Computed values

Formula	Symmetry	System	Functional	Remark	Result
α-Sn	Fd-3m, no. 227	-	LDA (VWN)+SOC	-	density of states within about 0.2 eV of the Fermi energy 0.104 states/eV per atom
monoclinic Ga7AlP3As5	Pm, no. 6	-	DFT-PBEsol	-	conduction-band effective mass 0.07 m_e
tetragonal Zn2SiO4	I-42d, no. 122	under uniaxial strain of +2.4% in the [001] direction	MACE-MPA-0 (machine-learned potential)	-	E_strain 1.746 meV per atom; uniaxial stress σ (positive in tension) 1.972 GPa
B2 TiRu	Pm-3m, no. 221	-	PET-OMat-S (machine-learned potential)	without LO-TO splitting	highest-frequency Γ mode without LO–TO splitting 214 cm-1
Sc2AlAs3	P-6m2	-	DFT-PBEsol	-	formation enthalpy -0.88 eV per atom
tetragonal FeCo3PdNi3	P-4m2, no. 115	under uniaxial strain of -1.2% in the [001] direction	DFT-PBEsol	-	lattice parameter along the a axis 3.560 angstrom; c 6.957 angstrom; D_calc 9.702 g/cm3; average nearest-neighbour interatomic distance 2.458 angstrom; shortest Co–neighbor distance in the first coordination shell 2.433 angstrom; longest Co bond length in the first coordination shell 2.546 angstrom
rhombohedral Mg2SnGeO6	R3, no. 146	-	DFT (LDA)	doubtful: it includes the strain energy of another functional's geometry	formation enthalpy -2.42 eV per atom
monoclinic Ga4P2AsSb	Cm, no. 8	-	vdW-DF	-	formation enthalpy -0.31 eV per atom
MnNiCl2Br2	C2/m	-	DFT (LDA)	-	volume per atom 20.4 Å³/atom
In2SeS	Pmn21	-	MACE-MPA-0 (machine-learned potential)	-	formation enthalpy -0.49 eV per atom
rhombohedral InBiFe2O6	R3, no. 146	-	DFT-HSE06	-	calculated band gap 2.73 eV
monoclinic AlBN2	C2/m, no. 12	4.5 GPa	DFT (LDA)	-	volume per atom 9.2 Å³/atom
NaBiSn2O6	P4mm	-	DFT-PBE	without LO-TO splitting	highest-frequency Γ mode without LO–TO splitting 723 cm-1
SiGe	P3m1	at 1 GPa	DFT-PBE	-	harmonic average of the effective mass of holes over crystal directions 0.130 m_e
GaAlP2	Cm	Cm order with 56% unlike pairs	LAK	doubtful: it includes the strain energy of another functional's geometry	configurational energy relative to the ordered Cm structure containing 44% unlike pairs 0.307 meV per atom
GaVO4	P-421m	-	PBE0	-	calculated band gap 2.66 eV
Co2Ni	Cm	+3% uniaxial strain along [001]	PET-OMat-S (machine-learned potential)	-	E_strain 6.441 meV per atom; uniaxial stress σ (positive in tension) 6.329 GPa
tetragonal IrCo2Ni	P4/mmm, no. 123	4 GPa	MACE-MPA-0 (machine-learned potential)	-	volume per atom 11.9 Å³/atom
rhombohedral PtCu5Al2	R-3m, no. 166	6 GPa	DFT-r2SCAN	-	density of states within about 0.2 eV of the Fermi energy 0.238 states/eV per atom
AlP	R-3m	on the lattice of GaP	DFT-PBEsol	-	arithmetic mean of the Voigt and Reuss shear moduli 39.67 GPa; modulus of elasticity (Hill average) 103.6 GPa; C11 149.0 GPa; C12 58.45 GPa; C13 49.06 GPa
monoclinic Au3In2Sn	C2/m, no. 12	-	DFT-PBEsol	-	lattice parameter along the a axis 8.227 angstrom; unit-cell parameter b 5.350 angstrom; D_calc 12.45 g/cm3; average nearest-neighbour interatomic distance 2.734 angstrom; lattice parameter β (conventional cell) 112.4 degrees
TaNbAsP	Pmm2	+1.6% uniaxial strain along [010], other dimensions held	DFT-PBE	-	density of states within about 0.2 eV of the Fermi energy 0.150 states/eV per atom
tetragonal CaPbZrTiO6	P4mm, no. 99	-	DFT-PBEsol	-	calculated band gap 1.97 eV
orthorhombic TaNbO5	Immm, no. 71	-	DFT-PBE	-	longest O bond length in the first coordination shell 2.204 angstrom